Computed values

According to BEEF-vdW, RbScF2BrCl (#139) has a ΔE_mix vs. P4/mmm RbScF2Cl2 and P4/mmm RbScF2Br2 of 4.371 meV per atom.